Within DFT (LDA), Y2Pd12BiAs [I4/mmm] is found to have a density of states within about 0.4 eV of the Fermi level of 0.488 states/eV per atom.